crystal & space group & system & method & a-axis length [Å] & cell parameter along the b axis [Å] & unit-cell edge length c [Å] & ⟨d$_{NN}$⟩ (dopant site, 6-fold coordination) [Å] & relative change in volume per atom [%] \\
\hline
K$_{6}$Cl$_{5}$Br & P2/m, #10 & Cu atom occupying a K lattice site ($\mathrm{Cu_{K}}$) (site 4 of 4), 1 out of 12 & GGA-PBE & 7.772 & 4.590 & 11.16 & 3.106 & -0.597 \\